DFT results

According to r2SCAN meta-GGA, Pd$_{8}$Au$_{2}$B (Imm2, no. 44) has an unscreened free-carrier plasma energy ħω_p of 4.00 eV, a smallest principal value of unscreened ħω_p of 3.33 eV, a Q$_{LSP}$ (−ε′/ε″) at 633 nm of 0.32, a fraction of incident sunlight absorbed by an opaque specimen of 35 %, a T$_{vis}$ of a 10 nm film of 24 % and an energy width ΔE of the hyperbolic window of 0.00 eV.
According to HSE06 hybrid DFT, ZnZrO3 (R-3c) has a calculated bandgap energy of 5.36 eV.